DFT results

single C atom adsorbed on Nb(110) by r²SCAN+rVV10 (remark: the adatom is metastable, as it's lower once it enters or rearranges the surface) -> shortest distance to an Nb atom at the most stable adsorption site 2.05 Å, had at the global-minimum site (zero at the clean surface's outermost atom) 0.25 Å, Bader charge at the lowest-energy site -1.72 e, abs(μ_spin) on the adatom (Hirshfeld, lowest site) 0.00 μB